Calculated properties

| formula | system | theory | remark | result |
|---|---|---|---|---|
| an As vacancy near the interface of pseudomorphic In0.5Ga0.5P on GaAs(001) | 4.9 Å into the GaAs from interface 1, at a site bonded to 4 Ga | HSE06 | one site in one model; a metastable level; the defect moves or rebonds away from this site; not converged with the cell's size; this method missed its lab check; includes rebonding | vertical level above valence band of GaAs (charge -1 to -2) 1.63 eV; relaxation energy after the vertical transition (charge -1 to -2) 0.46 eV; vertical level above valence band of GaAs (charge -2 to -1) 0.38 eV; relaxation energy after the vertical transition (charge -2 to -1) 0.79 eV; mass-weighted displacement ΔQ between the charge states (-1/-2) 18.7 amu^½ Å |
| O monovacancy near the interface of Al2O3-capped, As-terminated GaAs(001) | 2.2 Å deep in a-Al2O3 from interface 1 (top As-terminated (001) surface of GaAs), 4-fold Al-coordinated site | HSE06 | one site in one model; a metastable level; a nearby site is lower; a lower state of another sort isn't counted; includes a wider rearrangement of the stack; not converged with the cell's size; a lower structure may be missing; this method missed its lab check; includes rebonding | vertical level above valence band of GaAs (charge +2 to +1) 1.22 eV; relaxation energy after the vertical transition (charge +2 to +1) 0.97 eV; mass-weighted displacement ΔQ between the charge states (+2/+1) 9.2 amu^½ Å |